Calculated properties

rutile TiO2 with 2 Al for Ti and 1 O vacancy in 8 formula units, lowest arrangement found, (100) film at 0% biaxial strain, space group Cm, the ideal rutile cell's axes
functional: PBEsol on r2SCAN+rVV10 geometries
remark: not checked against measurements
mean Born dynamical charge of aluminum in the a direction: 3.45 e
bb component of the Born effective charge tensor averaged over Al sites: 3.45 e
mean cc component of the Born effective charge tensor of Al: 3.51 e
mean Born dynamical charge of titanium in the a direction: 5.19 e
bb component of the Born effective charge tensor averaged over Ti sites: 5.19 e
mean cc component of the Born effective charge tensor of Ti: 6.38 e